tetragonal Ca$_{2}$HfTiO$_{6}$ (I4/m, No. 87), +2.4% uniaxial strain along [100] by GGA-PBEsol -> calculated min. direct gap 2.832 eV
trigonal Cd$_{4}$HgZnTe$_{6}$ (P3m1, No. 156), +3% uniaxial strain along [0001], other dimensions held by HSE -> calculated min. direct gap 0.923 eV, E$_{strained}$ − E$_{unstrained}$ 6.466 meV per atom, uniaxial stress σ (positive in tension) 2.119 GPa
monoclinic AlSbSe (P2$_{1}$/m, No. 11), on the lattice of AlBiSe by HSE06+D3 -> calculated min. direct gap 2.160 eV
orthorhombic La$_{4}$PdO$_{8}$ (Cmmm, No. 65) by r²SCAN+rVV10 -> calculated min. direct gap 1.704 eV
rhombohedral Ga$_{4}$AlPN$_{6}$ (R3, No. 146), on the lattice of Ga4AlBN6 by DD-RSH-CAM -> calculated min. direct gap 2.774 eV
BaCa4Te3Se2 (Cm), +1.2% biaxial strain in the (010) plane by optB88-vdW -> calculated min. direct gap 2.259 eV
orthorhombic MgCdTe$_{2}$ (Amm2, No. 38), +1% uniaxial strain along [010] by optB88-vdW -> calculated min. direct gap 1.270 eV
C4H10 (P21/c), at 2 GPa by r²SCAN+D3(BJ) -> calculated min. direct gap 7.968 eV